Computed values

Compound & Space group & Theory & Result \\
\hline
AlCoOsTi & F-43m, cubic & HSE06 & theoretical minimum direct band gap 1.03 eV; theoretical band gap including spin-orbit coupling 0.95 eV; theoretical direct band gap with SOC 0.97 eV \\
Sc3NpS6 & P21/m & HSE06 & theoretical minimum direct band gap 0.89 eV \\
Br2La2OS & Pmc2_1, orthorhombic & HSE06 & theoretical minimum direct band gap 3.62 eV; theoretical band gap including spin-orbit coupling 3.51 eV \\
FeNaS2 & C2/m, monoclinic & HSE06 & theoretical minimum direct band gap 2.65 eV \\